triclinic K2Ca4USi4O16 (P-1, No. 2)
functional: r²SCAN
ρ: 3.59 g/cm3
energy relative to competing phases: 3 meV/atom
E_coh: 6.12 eV atom⁻¹

Li6Al2Sn (P-3m1)
functional: r²SCAN
ρ: 2.33 g/cm3
energy relative to competing phases: 2 meV/atom
E_coh: 2.52 eV atom⁻¹
electronic density of states at the Fermi level N(EF): 0.20 per eV per atom

Nb2BS MAX phase
functional: r²SCAN+rVV10
ρ: 6.73 g/cm3
energy relative to competing phases: -21 meV/atom
E_coh: 6.77 eV atom⁻¹
electronic density of states at the Fermi level N(EF): 0.32 per eV per atom

AuCl (I41/amd)
functional: vdW-DF-cx
ρ: 7.92 g/cm3
energy relative to competing phases: 36 meV/atom
observed: density 7.8 g/cm³ (293 K, pycnometry)

α-ZrI2
functional: vdW-DF3-opt2
ρ: 6.07 g/cm3
energy relative to competing phases: -70 meV/atom

cubic LiCaAuSb (F-43m, No. 216)
functional: r²SCAN
ρ: 7.02 g/cm3
energy relative to competing phases: 307 meV/atom
electronic density of states at the Fermi level N(EF): 0.54 per eV per atom

NaAuSc2O4 (P-3m1)
functional: r²SCAN+rVV10
ρ: 6.18 g/cm3
energy relative to competing phases: 33 meV/atom
E_coh: 5.90 eV atom⁻¹

MgSc6S8 (P63mc)
functional: r²SCAN
ρ: 3.21 g/cm3
energy relative to competing phases: 25 meV/atom
E_coh: 5.41 eV atom⁻¹
electronic density of states at the Fermi level N(EF): 0.28 per eV per atom

cubic YMgAl (F-43m, No. 216)
functional: GGA-PBEsol
ρ: 2.97 g/cm3
electronic density of states at the Fermi level N(EF): 0.11 per eV per atom

tetragonal Zr2SiAsSe2 (P-4m2, No. 115)
functional: r²SCAN+rVV10
ρ: 6.46 g/cm3
energy relative to competing phases: 40 meV/atom
E_coh: 5.42 eV atom⁻¹
electronic density of states at the Fermi level N(EF): 0.33 per eV per atom

tetragonal Na5CaRh2Ge2 (P4mm, No. 99)
functional: r²SCAN
ρ: 3.11 g/cm3
energy relative to competing phases: 52 meV/atom
E_coh: 2.99 eV atom⁻¹
electronic density of states at the Fermi level N(EF): 0.54 per eV per atom

trigonal Zn2AlPS2 (P3m1, No. 156)
functional: r²SCAN+rVV10
ρ: 3.55 g/cm3
E_coh: 3.69 eV atom⁻¹

orthorhombic Y2CoRhB4 (Pmc21, No. 26)
functional: r²SCAN
ρ: 6.63 g/cm3
E_coh: 6.02 eV atom⁻¹
electronic density of states at the Fermi level N(EF): 0.133 per eV per atom

ZnAlSbSe (Pmm2)
functional: r²SCAN+rVV10
ρ: 4.72 g/cm3
energy relative to competing phases: 70 meV/atom
E_coh: 3.19 eV atom⁻¹

trigonal Na2SrSe2 (P-3m1, No. 164)
functional: r²SCAN+rVV10
ρ: 3.54 g/cm3
energy relative to competing phases: 20 meV/atom
E_coh: 3.61 eV atom⁻¹

HfIrSn (F-43m)
functional: r²SCAN
ρ: 12.81 g/cm3
E_coh: 6.38 eV atom⁻¹
electronic density of states at the Fermi level N(EF): 1.176 per eV per atom

cubic Mg2ZnTe (Fm-3m, No. 225)
functional: r²SCAN+rVV10
ρ: 4.45 g/cm3
energy relative to competing phases: 569 meV/atom
E_coh: 1.96 eV atom⁻¹
electronic density of states at the Fermi level N(EF): 0.43 per eV per atom

orthorhombic ZrO2 (Pbcn, No. 60)
functional: vdW-DF3-opt2
ρ: 5.49 g/cm3
energy relative to competing phases: 47 meV/atom
observed: ZrO2 (baddeleyite, P21/c): density 5.89 g/cm³

tetragonal Na2PdCl4 (P4/mmm, No. 123)
functional: r²SCAN+rVV10
ρ: 3.03 g/cm3
energy relative to competing phases: 33 meV/atom
E_coh: 3.21 eV atom⁻¹

rhombohedral NaAlF4 (R-3m, No. 166)
functional: r²SCAN
ρ: 2.60 g/cm3
E_coh: 4.92 eV atom⁻¹

monoclinic TaO2(ClO2) (P21, No. 4)
functional: r²SCAN+rVV10
ρ: 5.44 g/cm3
energy relative to competing phases: 228 meV/atom
E_coh: 5.16 eV atom⁻¹

monoclinic Rb2AgRhI6 (C2/m, No. 12), spin polarization neglected
functional: r²SCAN+rVV10
ρ: 5.12 g/cm3
E_coh: 2.78 eV atom⁻¹

L12 TbTl3
functional: r²SCAN
ρ: 12.13 g/cm3
energy relative to competing phases: -25 meV/atom
electronic density of states at the Fermi level N(EF): 0.47 per eV per atom

cubic Lu3Al (Pm-3m, No. 221)
functional: r²SCAN
ρ: 9.32 g/cm3
energy relative to competing phases: 42 meV/atom
E_coh: 4.35 eV atom⁻¹
electronic density of states at the Fermi level N(EF): 0.75 per eV per atom